Computed values

- ZrPdSn [P6$_3$mc, #186]: MACE-MPA-0 (machine-learned potential) (remark: without LO-TO splitting) highest Γ-point phonon frequency 187 1/cm